Calculated properties

r²SCAN run on Zr4GaN3 (#194), interstitial cadmium atom finished: change of the cell's net moment with one Cd atom added = 0.00 μB